Computed values

Task: estimate the DFT-HSE06 result for sulfur at the silicon position in 4H-SiC (space group P6_3mc) (quasi-cubic Si site, spin moment 1 μB in charge state -1 and 0 μB in charge state -2) (remark: such barriers missed their lab check, and real ones can be far lower).
Answer: Eb,n (classical, CC diagram, q = -1 before capture) 0.07 eV and Marcus barrier for conduction-band electron capture by the -1 charge state 0.07 eV

Q: What does DD-r2SCAN give for sulfur at the nitrogen position in beta-Si3N4 (on N bonded to 3 Si at 1.73 Å on average, magnetization 1 μB per cell at charge 0 and 0 μB per cell at charge -1) (remark: one charge is never the lowest (negative U); such barriers missed their lab check, and real ones can be far lower)?
A: The Eb,n (classical, CC diagram, q = 0 before capture) is 0.24 eV, the Marcus barrier for conduction-band electron capture by the 0 charge state is 0.25 eV and the Marcus activation energy for hole capture by the defect in charge state -1 is 1.67 eV.

Q: What does DFT-HSE06 give for copper at the silicon position in α-quartz SiO2 (space group P3_221) (N↑ − N↓ equivalent to 2 μB at q = -1 and 1 μB at q = -2) (remark: from an extrapolated curve; such barriers missed their lab check, and real ones can be far lower)?
A: The Eb,n (classical, CC diagram, q = -1 before capture) is 1.44 eV.

Task: estimate the DFT-r2SCAN result for the carbon-gallium pair (C_i–Ga_Si) in Si (μ_tot(q = 0) = 1 μB, μ_tot(q = -1) = 0 μB, q = -1 in a metastable atomic configuration) (remark: such barriers missed their lab check, and real ones can be far lower).
Answer: Eb,n (classical, CC diagram, q = 0 before capture) 0.01 eV, Marcus barrier for conduction-band electron capture by the 0 charge state 0.01 eV and Marcus activation energy for hole capture by the defect in charge state -1 2.15 eV

Task: estimate the DFT-HSE06 result for As on Ga's site in wurtzite GaN (space group P63mc) (net spin 1 μB at charge +1 and 0 μB at charge 0) (remark: one charge is never the lowest (negative U); one vibration describes it poorly; such barriers missed their lab check, and real ones can be far lower).
Answer: Eb,n (classical, CC diagram, q = +1 before capture) 0.02 eV, Marcus barrier for conduction-band electron capture by the +1 charge state 0.03 eV and Marcus activation energy for hole capture by the defect in charge state 0 0.35 eV

Task: estimate the DD-r2SCAN result for Tc on Ga's site in InGaZnO4 (space group P2/m) (with its cations ordered, net spin 1 μB at charge +3 and 2 μB at charge +2) (remark: such barriers missed their lab check, and real ones can be far lower).
Answer: Eb,n (classical, CC diagram, q = +3 before capture) 1.27 eV, Marcus barrier for conduction-band electron capture by the +3 charge state 1.46 eV, classical activation energy for hole capture at charge +2, from the CC diagram 0.02 eV and Marcus activation energy for hole capture by the defect in charge state +2 0.03 eV

Task: estimate the DFT-r2SCAN result for the hydrogen-strontium pair (H_i–Sr_Hf) in monoclinic HfO2 (space group P2_1/c) (N↑ − N↓ equivalent to 1 μB at q = 0 and 0 μB at q = -1) (remark: one charge is never the lowest (negative U); the host also self-traps holes; from an extrapolated curve; such barriers missed their lab check, and real ones can be far lower).
Answer: classical activation energy for hole capture at charge -1, from the CC diagram 0.12 eV and Marcus activation energy for hole capture by the defect in charge state -1 0.16 eV

Task: estimate the DD-r2SCAN result for Pd on Al's site in alpha-Al2O3 (space group R-3c) (net spin 2 μB at charge -1 and 1 μB at charge -2) (remark: from an extrapolated curve; such barriers missed their lab check, and real ones can be far lower).
Answer: Eb,n (classical, CC diagram, q = -1 before capture) 0.50 eV

Task: estimate the DFT-HSE06 result for a vacancy of Zr in monoclinic ZrO2 (space group P21/c) (net spin 0 μB at charge -2 and 1 μB at charge -3, in a metastable form at charge -2) (remark: one charge is never the lowest (negative U); one vibration describes it poorly; the host also self-traps holes; such barriers missed their lab check, and real ones can be far lower).
Answer: classical activation energy for hole capture at charge -3, from the CC diagram 0.14 eV

Q: What does DFT-r2SCAN give for platinum at the gallium position in monoclinic Ga2O3 (on Ga bonded to 6 O at 2.00 Å on average, magnetization 0 μB per cell at charge +1 and 1 μB per cell at charge 0) (remark: the host also self-traps holes; such barriers missed their lab check, and real ones can be far lower)?
A: The classical activation energy for hole capture at charge 0, from the CC diagram is 0.34 eV.